Computed values

Ir(CH2CHCH2)(CO)3(ads) → Ir(CH2CHCH)(CO)3(ads) + H(ads) on Ir(111) at a NH precoverage of 5.6 nm⁻² (1.61 nm² cell) was studied in harmonic transition-state theory on RPBE//rev-vdW-DF2 (remark: a bond is so stretched that an adsorbate may be little more than its pieces; a ligand is bound by another atom than usual; the layer rearranges into a higher form than its reference, and a lower one may exist; an adsorbed state may be short-lived; the layer has a lower arrangement that the search missed; the barrier may be far too high, as the path may not begin at the reactant's lowest pose; the search may have missed a lower arrangement of the layer; may be too fast, as any rise to the separated fragments isn't counted), where its log10 of the forward rate constant in s⁻¹ (200 °C) equals 4.3, its log10 of the forward rate constant in s⁻¹ (300 °C) equals 5.9 and its log10 of the forward rate constant in s⁻¹ (400 °C) equals 7.0.

the Langmuir–Hinshelwood step RhCl3* + B* → RhCl2* + BCl* on the (111) surface of Rh precovered with 23.8 B per nm² (1.01 nm² cell) was studied in harmonic transition-state theory on optB88-vdW//rev-vdW-DF2 (remark: the same calculation in rev-vdW-DF2 missed its lab check on clean surfaces' barriers; the surface itself rearranges; the layer rearranges into a lower form than its reference; an adsorbed state may be short-lived; it may split as it lands; the layer has a lower arrangement that the search missed; the barrier may be too high, as the path starts above the reactants' lowest state; may be too fast, as any rise to the separated fragments isn't counted), where its log10 of the forward rate constant in s⁻¹ (200 °C, per site at unit coverages) equals -2.9, its log10 of the forward rate constant in s⁻¹ (300 °C, per site at unit coverages) equals -0.2 and its log10 of the forward rate constant in s⁻¹ (400 °C, per site at unit coverages) equals 1.6.